Computed values

Compound & Symmetry & Case & Functional & BEEF-vdW adsorption energy of OH [eV] & BEEF-vdW adsorption energy of OOH [eV] & OH adsorption energy minus OOH adsorption energy using the BEEF-vdW functional [eV] \\
\hline
tetragonal Pd₆CuZn₂ & #136 & (301) face & BEEF-vdW, on RPBE's structures & 0.32 & 3.57 & -3.25 \\
lautite (CuAsS) & - & (100) face & BEEF-vdW, on RPBE's structures & 0.90 & 4.01 & -3.11 \\